DFT results

compound, space group, theory, remark, result
tetragonal Y2Pd4AlSi3, P-4m2, DFT (r2SCAN), -, reflectance (λ = 450 nm) 44 %; reflectance (λ = 550 nm) 48 %; reflectance (λ = 633 nm) 52 %; reflectance (λ = 650 nm) 54 %
Ag3CrBr2Cl6, C2/m, r2SCAN+U, -, computed E_gap 0.0 eV
Zr3Cu4Sn4, I-42m, DFT (r2SCAN), -, ħω_p 0.25 eV; r.m.s. Fermi speed 1.66 ×10⁵ m/s; minimum plasma frequency 0.24 eV; plasma frequency along the direction where it is highest 0.28 eV
tetragonal Y2Rh5Ge2Bi, P4/mbm, DFT (r2SCAN), -, average Bader charge of Y 1.76 e; average Bader charge of Rh -0.76 e; average Bader charge of Ge 0.06 e; average Bader charge of Bi 0.15 e
Rb2VCl5F, I4mm, r2SCAN+U+rVV10, -, magnetic moment per atom 0.0 μ_B/atom
tetragonal Sc3MgIr2, P4/mmm, DFT (r2SCAN), -, average volume of scandium atoms by Bader partitioning 11.8 Å^3; average volume of magnesium atoms by Bader partitioning 28.3 Å^3; average volume of iridium atoms by Bader partitioning 26.3 Å^3
Eu3Os2O10, C2/m, DFT (r2SCAN), -, size of the spin moment per europium atom with spin-orbit interaction included 6.13 μ_B; net spin moment with SOC 18.93 μB per formula unit
LiAcNH, P4/nmm, DFT (r2SCAN), -, energy separation between the two highest valence bands 0.00 eV
rhombohedral Y2MgHfO6, R3, hybrid DFT (HSE06), -, computed minimum direct band gap 6.37 eV; bandgap calculated with spin–orbit coupling (SOC) 6.36 eV; computed Eg^dir (with SOC) 6.36 eV
monoclinic Ag2In2GeSe6, Cc, r2SCAN+rVV10, -, average Bader charge of Ag 0.37 e; average Bader charge of In 1.14 e; average Bader charge of Ge 1.05 e; average Bader charge of Se -0.68 e
triclinic AgPH2S4, P1, r2SCAN shifted to the HSE06 gap, -, refractive index n (λ → ∞) 2.13; electronic part of the relative permittivity (εel) 4.52; refractive index at a wavelength of 589 nm 2.21; static electronic birefringence 0.104; birefringence at 589 nm 0.119; V-number 18
SrRh2Ga, R-3m, DFT (r2SCAN), -, real relative permittivity (n² − k²) at 633 nm -8.6; dielectric loss factor ε″ at 633 nm wavelength 20
TlGdTe2, R-3m, r2SCAN+rVV10, -, size of the spin moment per gadolinium atom with spin-orbit interaction included 7.00 μ_B
orthorhombic YPd2Zn, Pmmn, DFT (r2SCAN), -, "L* 74; redness (a*) 1; b* value 1; CIE 1976 a,b chroma 2"
tetragonal HfZrMoRh, P4mm, DFT (r2SCAN), -, Hf-site Vzz 2.26 ×10²¹ V/m²; asymmetry parameter of the electric field gradient at Hf 0.00; absolute value of the nuclear quadrupole coupling constant of hafnium 184 MHz; highest nuclear quadrupole resonance frequency of hafnium 39.5 MHz; Zr-site Vzz -0.06 ×10²¹ V/m²; asymmetry parameter of the electric field gradient at Zr 0.00
CaAg2Bi2, Cmcm, r2SCAN+rVV10, -, density of electronic states at εF 0.45 per eV per atom
orthorhombic Ag5Au6Zn, Cmmm, DFT (r2SCAN), -, volume-normalized absorption cross section of a small nanosphere in water (400–700 nm) 33 μm²/μm³; volume-normalized absorption cross section of a small nanosphere in water (700–1350 nm) 1.0 μm²/μm³
triclinic AgZn3GaS5, P1, DFT (r2SCAN), -, energy separation between the two highest valence bands 0.02 eV
tetragonal Ti3AuZn2, P4/mmm, DFT (r2SCAN), -, density of electronic states at εF 0.52 per eV per atom
cubic ScIrPtZn, F-43m, DFT (r2SCAN), -, reflectance (λ = 450 nm) 45 %; reflectance (λ = 550 nm) 54 %; reflectance (λ = 633 nm) 60 %; reflectance (λ = 650 nm) 62 %
orthorhombic La2CuInSe4, Cmcm, r2SCAN+rVV10, -, La-site Vzz 0.77 ×10²¹ V/m²; asymmetry parameter of the electric field gradient at La 0.51; absolute value of the nuclear quadrupole coupling constant of lanthanum 3.83 MHz; highest nuclear quadrupole resonance frequency of lanthanum 0.799 MHz; Cu-site Vzz 1.50 ×10²¹ V/m²; asymmetry parameter of the electric field gradient at Cu 0.91
CaPd3Sb, Imma, DFT (r2SCAN), -, formation enthalpy -0.6 eV per atom
monoclinic Mn3Au7, C2/m, DFT (r2SCAN), -, average volume of manganese atoms by Bader partitioning 11.3 Å^3; average volume of gold atoms by Bader partitioning 19.3 Å^3
Mn2Pd8As, P4/mmm, DFT (r2SCAN), -, nearest-neighbour bond length d(Pd–As) 2.48 angstrom; nearest-neighbour bond length d(Mn–Pd) 2.74 angstrom; closest Pd–Pd contact distance 2.76 angstrom
triclinic AgCu2Cl6, P-1, r2SCAN+rVV10, -, first-order pressure coefficient of the electronic gap 35.7 meV/GPa; computed volume deformation potential of the band gap aV -0.82 eV; computed hydrostatic deformation potential of the lowest direct gap (dE/d ln V) 1.01 eV; d ln M/d ln V 0.06; K 23.0 GPa
tetragonal LaIrGaN, P4/nmm, DFT (r2SCAN), -, La-site Vzz -13.4 ×10²¹ V/m²; asymmetry parameter of the electric field gradient at La 0.00; absolute value of the nuclear quadrupole coupling constant of lanthanum 66.6 MHz; highest nuclear quadrupole resonance frequency of lanthanum 14.3 MHz; Ga-site Vzz -4.59 ×10²¹ V/m²; asymmetry parameter of the electric field gradient at Ga 0.00
tetragonal Sc4AsSe3, I4/mmm, DFT (r2SCAN), "metallic, and in good metals electrons carry most of the heat", "κe at room temperature (Wiedemann–Franz, PBEsol) 28 W/(m K); ratio of bulk to shear moduli (K/G) 1.70; longitudinal sound velocity vL 5.59 km/s; shear-wave speed cs 3.21 km/s; average speed of sound 3.57 km/s; Debye temperature θD 388 K; minimum lattice thermal conductivity κ_min 0.89 W/(m K)"
monoclinic RbAl2F7, P2/m, DFT (r2SCAN), -, m*_DOS (electrons) 0.55 m₀; effective density of states for electrons at room temperature 1e+19 cm⁻³; energy difference between the first and second conduction bands 2.49 eV; effective mass of holes 5.8 m₀; density of states effective mass of holes 11 m₀; valence-band effective DOS at room temperature 8.6e+20 cm⁻³
orthorhombic MgAu3Sn, Pmmn, DFT (r2SCAN), -, interband ε2 at 3 eV 7.7; interband ε2 at 5 eV 4.6
monoclinic La4Sb2N2Se, C2/m, r2SCAN+rVV10, -, volume-normalized absorption cross section of a small nanosphere in water (400–700 nm) 6.4 μm²/μm³; volume-normalized absorption cross section of a small nanosphere in water (700–1350 nm) 2.1 μm²/μm³
Ba6Te5S, C2/m, r2SCAN+rVV10, -, number of 5p electrons per barium atom in filled states 6.0; occupied Ba 5p band center relative to the valence band maximum -12.49 eV; number of 5s electrons per tellurium atom in filled states 1.9; occupied Te 5s band center relative to the valence band maximum -9.26 eV; number of 5p electrons per tellurium atom in filled states 5.4; occupied Te 5p band center relative to the valence band maximum -0.95 eV
monoclinic CsK3Mg2Sn2, Pm, DFT (r2SCAN), -, absolute value of the nuclear quadrupole coupling constant of magnesium 19.4 MHz; highest nuclear quadrupole resonance frequency of magnesium 5.82 MHz